DFT results

crystal	symmetry	theory	V/N [Å³/atom]
rhombohedral BaAgAuZn	R3m, No. 160	r²SCAN	25.8
Sr2PdZn3	Fmmm	r²SCAN	24.5
orthorhombic Fe6AlSi5	Immm, No. 71	r²SCAN	10.3
FeRu6Al5	Immm	r²SCAN	13.2
Pd4Au3Sb2	C2/m	r²SCAN	17.4
orthorhombic Hf3Mn2Si3	Cmcm, No. 63	r²SCAN	16.0
tetragonal BaCrF4	I4/mcm, No. 140	r2SCAN+U	16.9
BaBi4Cu3O12	Im-3	r2SCAN+U	13.5
triclinic CuHBS3O12	P-1, No. 2	r2SCAN+U	11.5
tetragonal LaCdSnH	P4/nmm, No. 129	r²SCAN	21.2
rhombohedral CeInGa2I6	R3, No. 146	r2SCAN+U	44.1
Ba2Ag3Ga4Sn	P-4m2	r²SCAN	24.0
rhombohedral Rb2UTaS6	R-3m, No. 166	r2SCAN+rVV10	26.8
trigonal Sc3Cu8In	P3m1, No. 156	r²SCAN	14.6
tetragonal HfBi2	I4/mcm, No. 140	r2SCAN+rVV10	25.9
orthorhombic Ti2PtSi2	Immm, No. 71	r²SCAN	14.9
triclinic RbBiGe2Cl8	P-1, No. 2	r2SCAN+rVV10	30.3
rhombohedral Sr4LaY3Te8	R-3m, No. 166	r2SCAN+rVV10	33.0
tetragonal Li3BiO4	P42/mnm, No. 136	r²SCAN	10.0
Hf6Co5Ni	Immm	r²SCAN	15.9
monoclinic C5H5Cl2Ru	C2/c, No. 15	r2SCAN+rVV10	11.9
RbNa2Np2O7	I4/mmm	r²SCAN	15.1
rhombohedral CdIn6Cl8	R-3, No. 148	r2SCAN+rVV10	29.6
monoclinic K2CrPu3O12	C2/m, No. 12	r²SCAN	16.8
tetragonal CaPt2B2C	I4/mmm, No. 139	r²SCAN	12.9
rhombohedral RbAg2BiBr6	R3, No. 146	r2SCAN+rVV10	31.9
orthorhombic K3Al2Sb3	Cmcm, No. 63	r2SCAN+rVV10	33.9
rhombohedral Sr2Pt2Zn15	R-3m, No. 166	r²SCAN	16.5
monoclinic LuAg(SO4)2	P21/m, No. 11	r²SCAN	13.1
rhombohedral YPd2Al	R-3m, No. 166	r²SCAN	18.8
monoclinic AgH2F3	C2/c, No. 15	r²SCAN	10.2
rhombohedral Na4RaSb2	R-3m, No. 166	r2SCAN+rVV10	32.1